Q: What does r2SCAN+U give for the (112) surface plane of FeSrNaF6 (space group P212121)?
A: The specific surface energy is 0.54 J/m2.

Task: estimate the r2SCAN+rVV10 result for the (230) surface plane of In2BeGeN4 (space group Pmn21).
Answer: specific surface energy 1.74 J/m2